{"formula": "bixbyite In2O3", "sg": "Ia-3", "case": "Bi on In's site, charge +1, spin 1/2, on the In site with 6 O at a mean 2.19 Å, about C2 symmetry, nucleus: In with 6 O at 2.11 to 2.26 Å, 3.44 Å from the atom with the most spin, mean of 2 alike", "xc": "r²SCAN on HSE06 geometries", "remark": "the isotropic part lacks core polarization", "isotropic ¹¹⁵In hyperfine coupling a [MHz]": -10.6, "axial ¹¹⁵In hyperfine coupling b (A∥ = a + 2b) [MHz]": -0.47}